Pt2ScSi2 (100) surface in No. 129, 7.7 Å film by GGA-PBEsol → surface energy 1.7 J/m²